Formula & Space group & Method & Remark & Highest zone-center phonon [cm⁻¹] \\
\hline
Zn₂Cd₂SeTe₃ & P3m1 & Stillinger-Weber (force field) & without LO-TO splitting & 290 \\